Simulation summary

Within r²SCAN+U, the (11-20) surface of Sr3YCoO6 in R-3c (ending in 2 Sr over 2 O) is found to have an E_surf of 1.1 J m⁻². The (101) surface of MgRu2O6 in P42/mnm (ending in O over RuO) was studied in r²SCAN, where its E_surf equals 1.4 J m⁻².